HSE06 on r2SCAN geometries gives an H atom (neighbours Ga at 1.64 Å (which has 3 O), Ga at 1.80 Å (3 O); nearest O at 2.62 and 2.70 Å) at an O vacancy holding one H (charge 0; as H on metal; the missing O was bonded to 2 Ga and 1 Zn; nearest metals Ga at 1.7 Å, Ga at 1.9 Å, Zn at 2.3 Å, Zn at 3.0 Å and Zn at 3.3 Å) in amorphous gallium zinc oxide with an atomic Ga:Zn ratio of 1:1 (remark: not checked against measurements; a learned potential made the glass; it may ionize in a larger cell; this form is never the stable one in HSE06) a ¹H Fermi contact hyperfine coupling of 53.9 MHz, a principal hyperfine parameter A_ii of ¹H (smallest in magnitude) of 41.6 MHz, an A_mid(¹H) (hyperfine principal value of intermediate magnitude) of 42.7 MHz and a principal hyperfine parameter A_ii of ¹H (largest in magnitude) of 77.5 MHz.
HSE06 on r2SCAN geometries predicts that an H atom (no metal; nearest O at 2.62 and 2.70 Å; H at 0.746 Å) at an O vacancy with two H 2.3 and 2.4 Å away (charge +1; as H2; the missing O was bonded to 3 Ga; the metals nearest to the vacant site are Ga at 1.7 Å, Ga at 2.6 Å, Ga at 2.8 Å, Ga at 2.9 Å and Ga at 3.4 Å) in amorphous Ga-Zn oxide (Ga:Zn = 5:1) (remark: not checked against measurements; a learned potential made the glass; this form is never the stable one in HSE06) has a ¹H Fermi contact hyperfine coupling of 10.2 MHz, a principal hyperfine parameter A_ii of ¹H (smallest in magnitude) of 8.3 MHz, an A_mid(¹H) (hyperfine principal value of intermediate magnitude) of 8.9 MHz and a principal hyperfine parameter A_ii of ¹H (largest in magnitude) of 13.4 MHz.
HSE06 on r2SCAN geometries gives an H atom (neighbours Ga at 1.68 Å (which has 4 O), Ga at 1.89 Å (4 O); nearest O at 2.56 and 2.60 Å) at an O vacancy holding one H (charge 0; as H on metal; the missing O was bonded to 2 In and 1 Ga; nearest metals Ga at 1.6 Å, In at 1.7 Å, Ga at 3.3 Å, In at 3.4 Å and Zn at 3.5 Å) in amorphous 2:1:2 indium-gallium-zinc oxide (remark: not checked against measurements; a learned potential made the glass; it may ionize in a larger cell; this form is never the stable one in HSE06) a ¹H Fermi contact hyperfine coupling of 86 MHz, a principal hyperfine parameter A_ii of ¹H (smallest in magnitude) of 82.0 MHz, an A_mid(¹H) (hyperfine principal value of intermediate magnitude) of 82.0 MHz and a principal hyperfine parameter A_ii of ¹H (largest in magnitude) of 93.0 MHz.
LAK on r2SCAN geometries gives an H atom (neighbours Ga at 1.66 Å (which has 3 O), In at 2.17 Å (3 O), In at 2.34 Å (5 O); nearest O at 2.54 and 2.73 Å) at an O vacancy holding one H (charge 0; as H on metal; the missing O was bonded to 2 In, 1 Ga and 1 Zn; nearest metals Ga at 1.8 Å, In at 2.0 Å, In at 2.5 Å, Zn at 2.6 Å and In at 3.2 Å) in InGaZnO4 in a low-density amorphous state at 5.53 g/cm³ (remark: not checked against measurements; a learned potential made the glass; this form is never the stable one in HSE06) a ¹H Fermi contact hyperfine coupling of 90 MHz, a principal hyperfine parameter A_ii of ¹H (smallest in magnitude) of 83.0 MHz, an A_mid(¹H) (hyperfine principal value of intermediate magnitude) of 85.0 MHz and a principal hyperfine parameter A_ii of ¹H (largest in magnitude) of 102 MHz.
HSE06 on r2SCAN geometries predicts that an H that isn't a hydroxyl's at an O vacancy holding one H (charge 0; with one electron trapped on metals) in amorphous indium gallium oxide with an atomic In:Ga ratio of 2:1 (remark: not checked against measurements; a learned potential made the glass; such forms are almost never the stable ones; most sites may ionize in a larger cell; some sites aren't minima in HSE06; some sites have a separate and much higher structure than the next lower charge's) has a mean ¹H A_iso over 6 sites of 46 MHz, a lowest ¹H Fermi contact hyperfine coupling among 6 sites of 19 MHz, a max. a_iso(¹H) over 6 sites of 101 MHz and a 1σ spread in A_iso(¹H) across 6 sites of 34 MHz.
r²SCAN gives an H atom (neighbours In at 2.08 Å (which has 4 O), In at 2.13 Å (5 O), In at 2.15 Å (5 O); nearest O at 2.58 and 2.73 Å) at an O vacancy holding one H (charge 0; as H on metal; the missing O was bonded to 3 In; nearest metals In at 2.0 Å, In at 2.0 Å, In at 2.3 Å, Zn at 2.8 Å and Zn at 3.0 Å) in amorphous 4:2:3 indium-gallium-zinc oxide (remark: not checked against measurements; a learned potential made the glass; it may ionize in a larger cell; this form is never the stable one in HSE06) a ¹H Fermi contact hyperfine coupling of 145 MHz, a principal hyperfine parameter A_ii of ¹H (smallest in magnitude) of 141 MHz, an A_mid(¹H) (hyperfine principal value of intermediate magnitude) of 142 MHz and a principal hyperfine parameter A_ii of ¹H (largest in magnitude) of 151 MHz.
r²SCAN gives an H atom (neighbours Zn at 1.75 Å (which has 3 O), Zn at 1.80 Å (3 O); nearest O at 2.70 and 2.79 Å) at an O vacancy holding one H (charge 0; as H on metal; the missing O was bonded to 1 In and 3 Zn; nearest metals Zn at 1.9 Å, Zn at 2.2 Å, Zn at 2.2 Å, In at 2.7 Å and Zn at 3.1 Å) in amorphous indium zinc oxide with an atomic In:Zn ratio of 1:5 (remark: not checked against measurements; a learned potential made the glass; it may ionize in a larger cell; this form is never the stable one in HSE06) a ¹H Fermi contact hyperfine coupling of 22.9 MHz, a principal hyperfine parameter A_ii of ¹H (smallest in magnitude) of 21.2 MHz, an A_mid(¹H) (hyperfine principal value of intermediate magnitude) of 21.3 MHz and a principal hyperfine parameter A_ii of ¹H (largest in magnitude) of 26.2 MHz.
r²SCAN gives an H atom (neighbours Ga at 1.54 Å (which has 3 O); nearest O at 2.27 and 2.75 Å) at an O vacancy holding one H (charge 0; as H on metal; the missing O was bonded to 2 In and 1 Ga; nearest metals In at 2.0 Å, Ga at 2.2 Å, Ga at 2.9 Å, In at 3.3 Å and In at 3.6 Å) in amorphous In-Ga oxide (In:Ga = 3:1) (remark: not checked against measurements; a learned potential made the glass; it may ionize in a larger cell; this form is never the stable one in HSE06) a ¹H Fermi contact hyperfine coupling of 37.8 MHz, a principal hyperfine parameter A_ii of ¹H (smallest in magnitude) of 34.0 MHz, an A_mid(¹H) (hyperfine principal value of intermediate magnitude) of 35.1 MHz and a principal hyperfine parameter A_ii of ¹H (largest in magnitude) of 44.3 MHz.
HSE06 on r2SCAN geometries predicts that an H atom (nearest O at 0.982 and 2.42 Å; its O has Ga at 1.92 Å (which has 3 O), In at 2.13 Å (6 O)) at an O vacancy with one H 3.1 Å away (charge 0; as a hydroxyl; the missing O was bonded to 1 In and 2 Ga; the metals nearest to the vacant site are Ga at 1.5 Å, Ga at 1.5 Å, Ga at 3.0 Å, In at 3.0 Å and In at 3.4 Å) in amorphous In-Ga oxide (In:Ga = 1:5) (remark: not checked against measurements; a learned potential made the glass; this form is never the stable one in HSE06) has a ¹H Fermi contact hyperfine coupling of -26.1 MHz, a principal hyperfine parameter A_ii of ¹H (smallest in magnitude) of 17.5 MHz, an A_mid(¹H) (hyperfine principal value of intermediate magnitude) of -44.6 MHz and a principal hyperfine parameter A_ii of ¹H (largest in magnitude) of -51.3 MHz.
LAK on r2SCAN geometries predicts that an H atom (neighbours Zn at 1.76 Å (which has 4 O), In at 1.86 Å (4 O), In at 2.38 Å (5 O); nearest O at 2.43 and 2.46 Å) at an O vacancy with one H 2.7 Å away (charge 0; as H on metal; the missing O was bonded to 1 In and 3 Zn; the metals nearest to the vacant site are Zn at 1.8 Å, Zn at 1.9 Å, Zn at 1.9 Å, In at 2.6 Å and In at 2.9 Å) in amorphous indium zinc oxide with an atomic In:Zn ratio of 1:2 (remark: not checked against measurements; a learned potential made the glass; it may ionize in a larger cell; this form is never the stable one in HSE06) has a ¹H Fermi contact hyperfine coupling of 35.8 MHz, a principal hyperfine parameter A_ii of ¹H (smallest in magnitude) of 34.3 MHz, an A_mid(¹H) (hyperfine principal value of intermediate magnitude) of 34.5 MHz and a principal hyperfine parameter A_ii of ¹H (largest in magnitude) of 38.6 MHz.
HSE06 on r2SCAN geometries predicts that an H atom (neighbours Ga at 1.67 Å (which has 4 O); nearest O at 2.43 and 2.56 Å) at an O vacancy holding one H (charge 0; as H on metal; the missing O was bonded to 1 In, 2 Ga and 1 Zn; nearest metals Ga at 1.9 Å, Zn at 2.1 Å, Ga at 2.5 Å, In at 2.7 Å and Ga at 3.3 Å) in amorphous 2:3:1 indium-gallium-zinc oxide (remark: not checked against measurements; a learned potential made the glass; it may ionize in a larger cell; this form is never the stable one in HSE06) has a ¹H Fermi contact hyperfine coupling of 21.6 MHz, a principal hyperfine parameter A_ii of ¹H (smallest in magnitude) of 18.4 MHz, an A_mid(¹H) (hyperfine principal value of intermediate magnitude) of 18.9 MHz and a principal hyperfine parameter A_ii of ¹H (largest in magnitude) of 27.6 MHz.
r²SCAN predicts that an H atom (neighbours Zn at 1.59 Å (which has 3 O), In at 1.86 Å (4 O); nearest O at 2.27 and 2.51 Å) at an O vacancy with one H 2.9 Å away (charge 0; as H on metal; the missing O was bonded to 3 In and 1 Zn; the metals nearest to the vacant site are In at 2.1 Å, In at 2.2 Å, Zn at 2.3 Å, In at 2.3 Å and In at 3.6 Å) in amorphous In-Ga-Zn oxide (In:Ga:Zn = 4:1:1) (remark: not checked against measurements; a learned potential made the glass; it may ionize in a larger cell; this form is never the stable one in HSE06) has a ¹H Fermi contact hyperfine coupling of 31 MHz, a principal hyperfine parameter A_ii of ¹H (smallest in magnitude) of 29.9 MHz, an A_mid(¹H) (hyperfine principal value of intermediate magnitude) of 30.2 MHz and a principal hyperfine parameter A_ii of ¹H (largest in magnitude) of 32.8 MHz.
LAK on r2SCAN geometries gives an H atom (neighbours Zn at 1.62 Å (which has 3 O), In at 1.97 Å (6 O); nearest O at 2.52 and 2.67 Å) at an O vacancy holding one H (charge 0; as H on metal; the missing O was bonded to 2 In and 2 Zn; nearest metals In at 2.0 Å, Zn at 2.1 Å, Zn at 2.3 Å, In at 2.6 Å and Zn at 2.7 Å) in amorphous indium zinc oxide with an atomic In:Zn ratio of 1:3 (remark: not checked against measurements; a learned potential made the glass; it may ionize in a larger cell; this form is never the stable one in HSE06) a ¹H Fermi contact hyperfine coupling of 11.7 MHz, a principal hyperfine parameter A_ii of ¹H (smallest in magnitude) of 10.7 MHz, an A_mid(¹H) (hyperfine principal value of intermediate magnitude) of 11.2 MHz and a principal hyperfine parameter A_ii of ¹H (largest in magnitude) of 13.2 MHz.